First-principles data

TASK gives an O vacancy with added 2 H near the interface of amorphous Al2O3 on bixbyite In2O3(001) (0.0 Å into the bixbyite In2O3 from interface 1) (remark: one site in one model; the same calculation in HSE06 missed its lab check) a charge-transition level (+2/0) above the valence band edge of bixbyite In2O3 of 2.41 eV.